(0001) Ti₄IrB₃C₂ surface (P3̄m1, No. 164) by r2SCAN meta-GGA → WF 4.81 eV
Ti12GeW2O32 (C2) by DD-r2SCANH with spin-orbit coupling → calculated band gap E_g 2.77 eV
MgSc₄ZrN₆ (C2/m, No. 12) by r2SCAN meta-GGA → net spin moment 0.00 Bohr magnetons per atom
(110) Co₃CuGa₄ surface (Im3̄m, No. 229) by RPBE → RPBE-calculated hydrogen adsorption energy ΔE_H* -0.15 eV